Crystal & System & Functional & Remark & Result \\
\hline
reaction Ti(N(CH3)2)2(Cp)* → Ti(N(CH3)2)(Cp)* + N(CH3)2* on Si-terminated C49-TiSi2(021) (axes a < c < b) & - & r2SCAN+rVV10//rev-vdW-DF2 & the same calculation in rev-vdW-DF2 missed its lab check; the saddle has no imaginary mode on a rigid slab & reaction barrier measured from the adsorbed reactant 0.21 eV \\
a-InGaZnO$_4$ & O atom (bonded to 1 In, 1 Ga and 1 Zn; 2.91 Å from the defect) at interstitial H (charge -1; as H on metal; nearest metals Zn at 1.7 Å, In at 1.9 Å, Zn at 2.6 Å, Zn at 3.4 Å and Ga at 3.4 Å) & DFT (r2SCAN) & not checked against measurements; a learned potential made the glass; usually not the lowest form at this charge; without the cell's charged background, about 0.2 eV higher per unit of positive charge; with the core hole its sign may differ & initial-state O 1s core-level binding energy shift relative to the O average in the defect-free film -0.08 eV; change in the atom's initial-state O 1s binding energy on introducing the defect -0.10 eV \\
W(110)/amorphous SiO$_2$/W(110) with an excess of 1.8 O atoms nm⁻² & W atom (bonded to 1 O at 2.31 Å and 8 W at 2.65 to 3.18 Å; in the electrode's outer plane) in a stack & PBEsol ΔSCF on r2SCAN geometries & atoms' shifts narrowly missed their lab check; one small model of the interface; the stack has a lower, rebuilt form & W 4f7/2 binding energy relative to the Fermi level, calibrated to one measured line 31.10 eV; W 4f BE shift vs. the electrode-interior average -0.05 eV; initial-state contribution to the W 4f core-level shift relative to the mean line inside the electrode 0.15 eV; W 4f BE shift due to final-state effects, relative to the mean BE inside the electrode -0.20 eV \\
gas-phase dipolar dissociation e⁻ + ZnI → Zn⁺ + I⁻ + e⁻ & - & B2GP-PLYP-D3(BJ)//ωB97X-D3(BJ) & not checked against measurements & 0 K thermochemical threshold energy 7.46 eV \\